First-principles data

Zr4TaWAu2 (Pmma), 2 + 2 superlattice by r2SCAN => average bond length from Ta to its 8 closest atoms 2.933 Å
orthorhombic Co$_{2}$TaTi (Pmmm, no. 47), m/n superlattice, m = 3, n = 3 by PBEsol (remark: doubtful) => average bond length from Ta to its 8 closest atoms 2.624 Å
orthorhombic Ru$_{2}$Ta$_{5}$V$_{5}$ (Pmmm, no. 47), m/n superlattice, m = 1, n = 1 by r2SCAN => average bond length from Ta to its 8 closest atoms 2.714 Å
orthorhombic TaTiW$_{2}$ (Pmmm, no. 47), m/n superlattice, m = 3, n = 3 by r2SCAN => average bond length from Ta to its 8 closest atoms 2.787 Å